Simulation summary

Compound	Symmetry	Functional	Calculated direct band gap [eV]
CO2	No. 136	DFT-HSE06	8.96